Experiment gives CoPd (phase not stated) an ordered moment of 2 μB (for Co, neutron diffraction).
Q: What does r²SCAN give for CoPd (P3m1, no. 156)?
A: The density of states within about 0.4 eV of the Fermi level is 0.816 states/eV per atom, the spin polarisation near the Fermi level is -64.61 % and the largest spin moment on one atom is 2.194 μB.

Task: estimate the GGA-PBEsol result for S_O (site 2 of 8) in Ga₃AlSiO₈ (Cm, no. 8) (1-in-16 replacement).
Answer: substitution energy 4.34 eV